HSE06 gives O_i in amorphous Ga₂O₃ (site that at defect charge 0 hosts a peroxo group, with two O–Ga bonds of 1.93 and 1.96 Å from one O and two of 2.03 and 2.12 Å from the other) (remark: a learned potential made the glass; not checked against measurements, and a related check on crystals missed; a single hole may be bound too weakly; one site in one model; a lower form of another sort isn't counted) an effective correlation energy U of -1.08 eV.

r2SCAN on r2SCAN+rVV10 geometries gives one Ar atom in amorphous GeS2 (at one cell's bottleneck, centred 2.17 Å from the nearest atom of the undisturbed glass, closest contact Ar to S 3.23 Å) (remark: not checked against measurements; a learned potential made the glass; the top is approximate, as no saddle converged) an Ea for permeation (highest transition state on the easiest route through the glass vs. the free gas) of 0.78 eV and a diffusion barrier (highest point on the lowest-barrier path through the glass, relative to the lowest-energy site) of 0.67 eV.

LAK on r2SCAN geometries gives a Ga atom (bonded to 4 O at 1.81 to 1.87 Å) in a-InGaZnO₄ at a low density of 4.75 g/cm³ (defect-free quenched configuration #2) (remark: such values missed their lab check; a learned potential made the glass) a ⁷¹Ga quadrupolar coupling constant C_Q of 15.4 MHz.

rev-vdW-DF2//r2SCAN+rVV10 predicts that the reaction AlCl* + F* + SiCl4(g) → AlCl2* + SiFCl3(g) at a top Al atom (originally bonded to 4 F and 2 O) on amorphous-phase AlOF (rebuilt surface, 1.39 nm² simulation cell) (remark: not checked against measurements; a state may be metastable; one site of one small amorphous model) has a reaction energy of the ligand's uptake of -0.03 eV.

ωB97M-V/SMD//B3LYP-D4 gives the aqueous cleavage of the Si-C bond of Si(CH2SiH3)(OH)2-CH2SiH3 (a cluster model of SiC or SiCO) by acid hydrolysis with H3O⁺ (3 further explicit waters, etchant at 1 mol/L, direct path with no adduct) (remark: this method missed its lab check; the change with temperature is unreliable; a lower path may exist; probably too high, as the hydronium must stay beside the bond) an overall free-energy barrier ΔG‡ (80 °C, largest climb from the reactants or any earlier minimum) of 169.6 kJ mol⁻¹, a log₁₀(k_TST/s⁻¹) per bond (80 °C, [etchant] = 1 M) of -12.2, an overall free-energy barrier ΔG‡ (160 °C, largest climb from the reactants or any earlier minimum) of 185.9 kJ mol⁻¹ and a log₁₀(k_TST/s⁻¹) per bond (160 °C, [etchant] = 1 M) of -9.5.

r²SCAN gives Moᵢ in ferroelectric lithium tantalate (remark: the guest may have taken a host atom's site) a shortest Mo–O bond length, q = +6 of 1.82 Å, a shortest Mo–O bond length, q = +5 of 1.82 Å, a shortest Mo–O bond length, q = +4 of 1.95 Å, a shortest Mo–O bond length, q = +3 of 2.09 Å and a shortest Mo–O bond length, q = +2 of 2.13 Å.

transition-state theory on HSE06-D3(BJ)//r2SCAN+rVV10 predicts that bis(tert-butylimido)bis(dimethylamido)molybdenum adsorbed on amorphous TiO₂ with 4.1 OH per 100 Å² of surface (A = 1.46 nm², P = 10 Pa) (remark: not checked against measurements; one patch of a glass that a learned potential made) has a log10 of the fractional coverage of physisorbed or chemisorbed intact molecules in equilibrium with the gas at 250 °C, not counting reactions of -4.6.

RPBE//r2SCAN+rVV10 predicts that the reaction SiH2(NEt2)2 → SiH(NEt2)2* + H* (SiH2(NEt2)2 = bis(diethylamino)silane) on W (110), bare (1.13 nm² surface unit cell) (remark: r2SCAN+rVV10 missed its lab check on barriers; crowded by its periodic images) has an activation barrier relative to the adsorbed state of 0.05 eV.

rev-vdW-DF2//r2SCAN+rVV10 gives the reaction CH(CH3)2* → H* + C3H6(g) (β-hydride elimination; the group's β H atom goes to a surface Si atom that is two bonds from its site) at the two atoms of one dimer (Si-CH(CH3)2 and Si-H) on otherwise bare Si(001)-(2×1) (surface cell area 2.36 nm²) (remark: not checked against measurements; a state with two lone dangling bonds may have a lower, spin-polarized form) an activation energy barrier (Ea) of 1.67 eV, a reverse reaction barrier relative to the adsorbed product state of 0.66 eV and an overall energy barrier including desorption (largest rise from any state to a later one) of 1.89 eV.

DD-PBE0 gives an interstitial O2 molecule in amorphous In-Zn oxide (In:Zn = 1:2) (at a site beside a void where it rests at charge 0 as a triplet O2 molecule, with O bonded to In at 2.62 Å, and O bonded to no metal, Fermi level at the conduction band minimum, against O2 gas) (remark: a learned potential made the glass; not checked against measurements, and a related check on crystals missed; without dispersion; one site in one model) a formation energy at charge 0 of 0.83 eV, a formation energy at charge -1 of -0.14 eV and a formation energy at charge -2 of -0.81 eV.

harmonic transition-state theory on optB88-vdW//rev-vdW-DF2 gives the surface reaction SiH₃OC(CH₃)(CHC(CH₃)(O))(ads) → acac(ads) + SiH₃(ads) on MnP-type RhSi(011) with Si termination (lattice parameters b < a < c) (acac: acetylacetonate) (remark: the same calculation in rev-vdW-DF2 missed its lab check on barriers; a lower, chelated state may have been missed; DFT didn't follow the whole path) a base-10 logarithm of the forward reaction rate constant in s⁻¹ at 200 °C of 4.1, a base-10 logarithm of the forward reaction rate constant in s⁻¹ at 300 °C of 5.8 and a base-10 logarithm of the forward reaction rate constant in s⁻¹ at 400 °C of 6.9.

r2SCAN+rVV10 predicts that a short-circuited Mo(110)/wurtzite AlN(0001)/Mo(110) capacitor (12 cation planes thick, bcc Mo strained to fit the film, abrupt single-domain model, at the interface that the polarization points toward) (remark: not checked against measurements) has an out-of-plane separation Δz between the film's outermost cations and the electrode's terminating plane of 2.59 Å, a vertical buckling in the electrode's terminating layer at the interface of 0.14 Å, a total Bader charge in the interface-side half of the electrode slab of -4.02 e/nm², an average Bader charge of the film's outermost N atoms of -2.39 e and a greatest out-of-plane protrusion of the film's N atoms past its interfacial cation layer of -0.61 Å.